First-principles data

r²SCAN run on Sc2SiS (Cmcm) finished: lightness in the CIE L*a*b* color space = 68, color coordinate a* = 5, b* = 3, chroma in the CIE L*a*b* colour space = 6
r²SCAN+SOC run on In3Al13S21 (Cm) finished: spin-orbit-induced spin splitting in the valence band = 2 meV, conduction-band spin splitting Δc = 31 meV
r²SCAN+rVV10 run on C16H11ClOSe (P-1) finished: electric field gradient (EFG) Vzz at oxygen nuclei = 19.5 ×10²¹ V/m², O-site field-gradient asymmetry parameter = 0.11, magnitude of the O quadrupole coupling constant = 12.1 MHz, highest pure quadrupole resonance frequency of oxygen = 3.61 MHz, electric field gradient (EFG) Vzz at selenium nuclei = -33.2 ×10²¹ V/m², Se-site field-gradient asymmetry parameter = 0.26
r²SCAN run on Ca2Au4Zn3In (P-4m2) (remark: elastically unstable) finished: ρ_calc = 9.42 g/cm3
r²SCAN run on Rh6CuZn5 (Immm) finished: atomic volume = 13 Å³ per atom
r²SCAN+rVV10 run on Rb2CuCrS4 (Fddd) finished: electric field gradient (EFG) Vzz at rubidium nuclei = 1.23 ×10²¹ V/m², Rb-site field-gradient asymmetry parameter = 0.25, magnitude of the Rb quadrupole coupling constant = 3.96 MHz, highest pure quadrupole resonance frequency of rubidium = 2.00 MHz, electric field gradient (EFG) Vzz at copper nuclei = -3.01 ×10²¹ V/m², Cu-site field-gradient asymmetry parameter = 0.19
r²SCAN run on Nb2Pd6Pt (C2/m) finished: minimum Pd–Pd interatomic distance = 2.68 Å, Nb–Pd nearest-neighbor distance = 2.70 Å, Nb–Pt nearest-neighbor distance = 2.74 Å
r²SCAN run on Ca3IrGa3 (C2/m) finished: Im ε_inter at ħω = 3 eV = 7.2, Im ε_inter at ħω = 5 eV = 5.6
r²SCAN run on SrZnIn4 (Cmcm) finished: Zn 3d electron count per atom (filled states) = 10, occupied Zn 3d band center relative to the Fermi level = -7.92 eV, In 5s electron count per atom (filled states) = 1.3, occupied In 5s band center relative to the Fermi level = -5.23 eV, In 5p electron count per atom (filled states) = 2.2, occupied In 5p band center relative to the Fermi level = -3.06 eV
r²SCAN+rVV10 run on CsAgZnCl4 (P21/m) finished: mean atoms-in-molecules (AIM) basin volume for Cs = 37.2 Å^3, mean atoms-in-molecules (AIM) basin volume for Ag = 20.4 Å^3, mean atoms-in-molecules (AIM) basin volume for Zn = 11.8 Å^3, mean atoms-in-molecules (AIM) basin volume for Cl = 30.0 Å^3
r²SCAN run on ruarsite (RuAsS) (P21/c) finished: bulk/shear modulus ratio = 1.44, longitudinal elastic wave velocity (vl) = 6.70 km/s, transverse elastic wave velocity vt = 4.02 km/s, average speed of sound = 4.45 km/s, θD = 523 K, minimum phonon thermal conductivity = 1.3 W m⁻¹ K⁻¹
r²SCAN run on Cd2ScPaO6 (R3) finished: Sc–O nearest-neighbor distance = 2.10 Å, Pa–O nearest-neighbor distance = 2.17 Å, Cd–O nearest-neighbor distance = 2.21 Å